Calculated properties

With HISS, we obtain for an O vacancy with added F near the interface of amorphous HfO2 on amorphous InGaZn4O7 (1.0 Å into the amorphous HfO2 from interface 1) (remark: one site in one model; shallow levels aren't counted) a Fermi-level-independent charge state in the band gap of amorphous InGaZn$_4$O$_7$ of 1 e.